Computed values

r2SCAN+rVV10 gives amorphous Ta74La19Si7 oxide (remark: a learned potential made the glass) an average BEC of La of 4.49 e, an average BEC of O of -2.41 e, an average BEC of Si of 3.73 e and an average BEC of Ta of 5.89 e.